Calculated properties

Task: estimate the DFT (PBEsol) result for tetragonal Y2SiMoO8 (I-4) ((001) in-plane biaxial strain of +2.4%).
Answer: energy difference ΔE with respect to the unstrained lattice 12.77 meV per atom and average in-plane normal stress (+ tensile, − compressive) 7.159 GPa

Task: estimate the r2SCAN meta-GGA result for rhombohedral Cd3Hg2Se5 (R3m).
Answer: minimum optical phonon frequency ω_min at the Γ point (imaginary modes negative) 17.94 1/cm

Q: What does r2SCAN meta-GGA give for rhombohedral KMg2Cd2P3 (R-3m)?
A: The minimum optical phonon frequency ω_min at the Γ point (imaginary modes negative) is 53.19 1/cm.

Task: estimate the r2SCAN meta-GGA result for orthorhombic Mo4Al3Pt (Cmm2).
Answer: average volume per atom 15.2 Å³/atom

Task: estimate the DFT (PBEsol) result for tetragonal MgY2Cu (P4/mmm).
Answer: calculated electronic band gap 0.00 eV

Task: estimate the HSEsol result for orthorhombic BaCaMgTe3 (Cmcm) ((100) in-plane biaxial strain of +3%, no out-of-plane cell relaxation).
Answer: calculated electronic band gap 2.32 eV

Task: estimate the LAK result for trigonal ScInGa2N4 (P3m1).
Answer: average volume per atom 13.6 Å³/atom

Q: What does r2SCAN meta-GGA give for cubic VCu2Al (Fm-3m)?
A: The average volume per atom is 12.9 Å³/atom.

Task: estimate the SevenNet-0+D3(BJ) (machine-learned potential) result for Sn2S3Te (P-3m1) (-0.5% biaxial strain in the (0001) plane).
Answer: energy difference ΔE with respect to the unstrained lattice 0.372 meV per atom and average in-plane normal stress (+ tensile, − compressive) -0.503 GPa

Q: What does r2SCAN meta-GGA give for tetragonal Ga2SiTe (I-42d)?
A: The minimum optical phonon frequency ω_min at the Γ point (imaginary modes negative) is 65.03 1/cm.

Task: estimate the r2SCAN meta-GGA result for orthorhombic Ag2GeSiSe4 (Fmm2).
Answer: minimum optical phonon frequency ω_min at the Γ point (imaginary modes negative) 33.76 1/cm

Q: What does r2SCAN meta-GGA give for monoclinic Ta9Sn2Pb (C2/m)?
A: The DOS within ~0.4 eV of EF is 0.666 states/eV per atom, the VRH shear modulus G is 49.22 GPa, the VRH Young's modulus is 135.7 GPa, the frequency of the highest optical mode at Γ in the computed cell is 210.7 1/cm, the Hill-averaged Poisson ratio is 0.379 and the polycrystalline P-wave velocity is 4.051 km s⁻¹.

Task: estimate the DFT (PBEsol) result for monoclinic Mg4S2SeTe (Pm).
Answer: K0 48 GPa

Q: What does DFT (PBEsol) give for trigonal W3VN4 (P3m1)?
A: The DOS within ~0.2 eV of EF is 0.731 states/eV per atom, the degree of spin polarisation around EF is 2.33 % and the highest spin magnetic moment among all atomic sites is 0.141 Bohr magnetons.

Q: What does PET-OMat-S+D3(BJ) (machine-learned potential) give for rhombohedral Na3Ag3As2 (R-3m)?
A: The VRH shear modulus G is 13.28 GPa, the VRH Young's modulus is 35.57 GPa, the c11 is 68.98 GPa, the c12 is 22.26 GPa, the c13 is 22.50 GPa and the c33 is 59.96 GPa.

Task: estimate the revM06 result for rhombohedral BeCdZn2Te4 (R3m).
Answer: calculated minimum direct band gap 3.556 eV

Q: What does r2SCAN meta-GGA give for ZnCdSn2P2As2 (C2) (remark: without LO-TO splitting)?
A: The highest optical phonon frequency at Γ is 328 1/cm.

Task: estimate the MACE-MPA-0 (machine-learned potential) result for trigonal KRhSe2 (P-3m1).
Answer: c44 15.71 GPa, Hill-averaged Poisson ratio 0.299, polycrystalline P-wave velocity 3.850 km s⁻¹, transverse acoustic velocity vT in polycrystalline form 2.060 km s⁻¹ and ΘD (elastic) 236.7 K

Task: estimate the r2SCAN meta-GGA result for triclinic CuHg2As2O8 (P-1).
Answer: frequency of the highest optical mode at Γ in the computed cell 829.8 1/cm and highest spin magnetic moment among all atomic sites 0.683 Bohr magnetons

Q: What does HSE06 hybrid DFT give for MgZnCdSnSe4 (I-4)?
A: The average volume per atom is 28.9 Å³/atom.

Q: What does HISS give for monoclinic Bi4AsPSe3S (Cm)?
A: The calculated electronic band gap is 0.72 eV.

As measured, BeO (P63mc) has a band gap of 10.6 eV.
Q: What does WC give for hexagonal BeO (P63/m)?
A: The calculated minimum direct band gap is 6.557 eV.

Q: What does SevenNet-0 (machine-learned potential) give for Fe6CoNi2Si3 (Imm2)?
A: The average volume per atom is 11.1 Å³/atom.

Q: What does HSE12s give for trigonal SrNi2Sb2 (P-3m1)?
A: The K0 is 66 GPa.